orthorhombic Al6Mn (No. 63), Ga_Mn, 1/4 substitution by r2SCAN meta-GGA -> energy of substitution 2.2 eV
rhombohedral MgCN2 (No. 166), Zr_Mg, 1/16 substitution by HSE06+SOC -> computed widest band gap in the vicinity of the Fermi level 3.448 eV, computed gap between the highest occupied and lowest unoccupied levels 1.475 eV, total spin moment per cell 1.996 μ_B, maximum atom-resolved spin moment 1.124 μ_B, maximum absolute m_orb over all atomic sites 0.045 μ_B
monoclinic ordered Mg0.5Cd0.5S (No. 8) by HSE06 hybrid DFT -> computed band gap 3.1 eV
MnFe2Ni (P3m1), (11-20) surface, 3.7 Å film by r2SCAN+rVV10 (remark: doubtful: the cells may differ in a second way, such as a distortion that only some of them made, so their differences needn't come from the stated change) -> specific surface energy 2.1 J m-2
trigonal NbLi2F6 (No. 162), (10-10) facet, 8.6 Å thick film by HSE06 hybrid DFT -> computed band gap 0.0 eV
OsGe (P213) by DFT-LDA (remark: doubtful) -> electron effective mass m* 4.42 m_e
Ba2CaRuO6 (I4/m), S substituting for O (site 2 of 2), 1 in 18 by HISS (remark: not the ground state) -> total spin moment per cell 6 μ_B, maximum atom-resolved spin moment 1.730 μ_B
tetragonal Ru3WTa4 (No. 139), neutral V_Ru (14-fold site), periodic cell with 32 atoms by HSE03 -> electronic density of states near the Fermi level (within about 0.4 eV) 0.532 states/eV per atom
delafossite ScAgO2 (R-3m), (11-20) surface, 6.4 Å film by DFT-LDA -> conduction band minimum below the vacuum level 3.1 eV
tetragonal MnMoTa2 (No. 123), (110) facet, 4.4 Å thick film by HSE06 hybrid DFT -> electronic density of states near the Fermi level (within about 0.2 eV) 0.669 states/eV per atom, spin polarization near the Fermi level -43.91 %, maximum atom-resolved spin moment 3.802 μ_B
rhombohedral PdFeLa2O6 (No. 148), (11-20) facet, 5.6 Å thick film by r2SCAN meta-GGA (remark: not the ground state) -> conduction band minimum below the vacuum level 5.0 eV
Ti6PdSb (Pm-3) by HSEsol -> ν (Hill average) 0.284
trigonal WNbTa2C2 (No. 156), (11-20) facet, 7.7 Å thick film by PET-OMat-S (machine-learned potential) -> specific surface energy 3.2 J m-2
trigonal HgSbAs (No. 156), (11-20) facet, 4.0 Å thick film by DFT (PBEsol) -> computed E_g^dir 0.738 eV
Mo3Pt2N (P4132), W substituting for Mo, 1 in 12 by HSE06 hybrid DFT -> computed gap between the highest occupied and lowest unoccupied levels 0.000 eV
NiTiO3 (R3c), Cu substituting for Ni, 1 in 8 by r2SCAN+rVV10 (remark: not the ground state; doubtful: the cell isn't fully relaxed) -> total spin moment per cell 15 μ_B, maximum atom-resolved spin moment 1.654 μ_B
rhombohedral ordered Ga0.4Al0.6As0.4Sb0.6 (No. 160), (11-20) facet, 8.4 Å thick film by HSE06 hybrid DFT -> computed E_g^dir 1.833 eV
tetragonal Al2CoS4 (No. 141), Hg_Al, 1/8 substitution by optB88-vdW (remark: not the ground state; doubtful: it includes the strain energy of another functional's geometry) -> energy of substitution 3.5 eV
tetragonal ZnNbTi2 (No. 123) by HSE06 hybrid DFT -> electronic density of states near the Fermi level (within about 0.4 eV) 0.713 states/eV per atom
monoclinic Ru6TiSi5 (No. 12), neutral V_Ru (next to 6 Ru, 7 Si and 1 Ti), 36 atoms per supercell, pure elements as reference by HSE06 hybrid DFT (remark: doubtful: it includes the strain energy of another functional's geometry) -> E_f 2.8 eV
orthorhombic Al3Ga4P7 (No. 44), Si_Ga (site 1 of 2), 1/8 substitution by r2SCAN+D3(BJ)-ATM -> energy of substitution 1.6 eV
monoclinic Zr2HfCa3N6 (No. 12) by HSEsol -> computed band gap 1.3 eV
orthorhombic CrSCl (No. 59), nanosheet, 1L by LDA+U -> net spin moment 1.0 Bohr magnetons per atom
orthorhombic ordered Mg0.5Zn0.5Te (No. 62), neutral V_Zn, periodic cell with 32 atoms by DFT-LDA (remark: doubtful: the moment doesn't fit the electron count, so bands are partly filled on this k-mesh) -> total spin moment per cell 1.096 μ_B, maximum atom-resolved spin moment 0.436 μ_B